Simulation summary

Calculations on L12 Pt3Fe (111) with RPBE yield an adsorption energy of H by RPBE of -0.35 eV, an adsorption energy of S by RPBE of -1.414 eV and an adsorption energy of H less that of S by RPBE of 1.06 eV.